First-principles data

ωB97X-D3(BJ) run on transition state of the gas-phase oxidative addition Ru(PhEt) + H2S → RuH(PhEt)(SH), triplet path; PhEt: ethylbenzene finished: d(S–H) of the breaking bond = 1.38 angstrom, MBO of the breaking S–H bond = 0.86, d(Ru–S) of the forming bond = 2.41 angstrom, Mayer bond order (MBO) of the Ru–S bond being formed = 0.55, d(Ru–H) of the forming bond = 2.21 angstrom, Mayer bond order (MBO) of the Ru–H bond being formed = 0.11